First-principles data

In the lab, Co (P63/mmc) shows a saturation moment per atom of 1.7 μB (bulk). PBEsol predicts that cobalt (Co) in Fd-3m, no. 227 has a net moment of 1.70 μB/atom. LDA predicts that the (001) face of dititanium nitride (Ti₂N) in I4₁/amd, no. 141 (t_film = 4.4 Å) has a density of states within about 0.2 eV of the Fermi level of 0.572 states/eV per atom. PBE gives the (010) face of W₃GeSi₅ in Imm2, no. 44 (t_film = 14.6 Å) a density of states within about 0.2 eV of the Fermi level of 0.453 states/eV per atom. PBE gives niobium-site titanium (site 2 of 4) in ordered Ta₀.₂₅Nb₀.₇₅Sb in Cm, no. 8 (on 1 of 12 sublattice sites) a lattice constant a of 7.488 Å, a lattice constant b of 7.460 Å, a lattice constant c of 12.84 Å, a mean distance from the doped site to its 6 nearest neighbours of 2.795 Å and a change in volume per atom of -0.125 %.